r2SCAN meta-GGA predicts that rhombohedral Pb3TiO6 [R3] has a formation energy of -1.75 eV/atom.
r2SCAN meta-GGA gives orthorhombic Pt4B [Pmma] a formation energy of -0.17 eV/atom.
DD-RSH-CAM with spin-orbit coupling predicts that rhombohedral TlYTe2 [R-3m] has a theoretical band gap of 0.93 eV.
r2SCAN+rVV10 gives tetragonal Na2CaSbH [P4/mmm] a formation energy of -0.71 eV/atom.
r2SCAN+rVV10 predicts that SrSbO2Cl [Cmcm] has a density of 4.99 g/cm³, an energy above competing phases of -63 meV/atom and a cohesive energy of 4.74 eV/atom.
r2SCAN+rVV10 gives rhombohedral Na2TaNbO6 [R3] a change of the mean refractive index with pressure of 3.87 10⁻³ per GPa, a largest stress-optic coefficient of 20.9 per TPa, a largest acousto-optic figure of merit for longitudinal sound of 5.76 10⁻¹⁵ s³/kg and a largest Brillouin figure n⁷p²/ρv of 481.4 10⁻⁹ m² s/kg.
r2SCAN+D4 predicts that triclinic Ga2(NH2)Cl4 [P1] has a formation energy of -1.03 eV/atom.
r2SCAN+D4 gives orthorhombic CuSiSe2I [Pmn21] a density of 4.89 g/cm³.